Calculations on the reaction Ru(CH3)Cp(CO)2* → Ru(cyclo[CCHCHCHCH])(CH3)(CO)2* + H* on Ru(0001) precovered with 7.5 CO per nm² (simulation cell of 1.59 nm² in the surface plane) with rev-vdW-DF2 yield a stretched C-H bond length in the TS geometry (bond breaking) of 1.52 Å, a magnitude of the imaginary vibrational wavenumber at the saddle point, slab kept rigid of 915 cm⁻¹, a transition-state net Bader charge of the adsorbate of -0.73 e and a ΔZPE‡ (forward) of -0.17 eV.